## Pt3NiSi4 (R3)
DFT-PBEsol results
formation enthalpy: -0.46 eV per atom

## orthorhombic Cu3NbSe2S2 (Cmm2, no. 35), -1% equibiaxial strain in (001)
DFT (LDA) results
effective mass of electrons: 1.10 m0

## cubic ordered Ba0.5Sr0.5Ge3 (Fm-3m, no. 225)
DFT (r2SCAN) results
mass density: 5.841 g/cc
mean nearest-neighbour (NN) spacing: 3.214 Å
lattice constant a: 9.091 Å
average Ge-site bond length (12 nearest neighbors): 3.214 Å

## Mg3Sc (P63/mmc)
DFT (r2SCAN) results
volume per atom: 25.7 A^3/atom

## orthorhombic Ge2N2O (Cmc21, no. 36)
AM05 results
effective mass of electrons: 0.32 m0

## rhombohedral Na2TaNbO6 (R3, no. 146)
DFT-PBE results
formation enthalpy: -2.65 eV per atom

## spinel Sn3N4 (Fd-3m, no. 227), 3 GPa
DFT (r2SCAN) results
remark: doubtful
hole effective mass (harmonic mean over directions): 0.837 m0

## monoclinic BiMn2SbO6 (Cm, no. 8)
SCAN results
remark: doubtful: it includes the strain energy of another functional's geometry
formation enthalpy: -1.66 eV per atom

## tetragonal La2ScRuO6 (P4/mmm, no. 123), 1.5 GPa
DFT-PBEsol results
volume per atom: 12.4 A^3/atom

## rhombohedral ordered In0.4Al0.6N (R-3m, no. 166), -1.2% equibiaxial strain in (0001)
DFT-PBE results
volume per atom: 10.0 A^3/atom

## monoclinic ScGa5N6 (Cm, no. 8)
DFT-PBEsol results
volume per atom: 11.8 A^3/atom

## monoclinic SnTi2O6 (C2, no. 5), +1% equibiaxial strain in (001)
B3LYP+D3(BJ)-ATM results
theoretical lowest direct band-gap energy E_dir: 5.587 eV

## 1T-HfSe2 (P-3m1), -1.5% uniaxial strain along [11-20], other dimensions held
PBEsol0 results
theoretical bandgap: 1.46 eV
lab value: unstrained HfSe2 (P-3m1): band gap 1.13 eV

## trigonal GeSi5 (P3m1, no. 156), -2% equibiaxial strain in (0001)
HSE06@PBE results
theoretical bandgap: 0.90 eV

## tetragonal BaSrNb2O6 (P4/mmm, no. 123)
SevenNet-l3i5 (machine-learned potential) results
bulk modulus K: 168 GPa

## TaNb4N5 (P-6m2)
DFT-PBE results
DOS within ~0.2 eV of E_F: 0.092 states/eV per atom